{"formula": "AgMgCdAlS4", "sg": "I-4", "xc": "HSE06", "calculated direct band gap [eV]": 3.02}
{"formula": "PrCrN3", "sg": "C2/c", "xc": "MS2", "mean atomic volume [Å³/atom]": 15.3}
{"formula": "GeAs (germanium monoarsenide)", "sg": "P63/mmc", "xc": "r2SCAN", "modulus of rigidity (G) [GPa]": 18, "E [GPa]": 44}
{"formula": "Cu3Al2IrO6", "sg": "C2/m", "xc": "r2SCAN+U", "mean atomic volume [Å³/atom]": 10.6}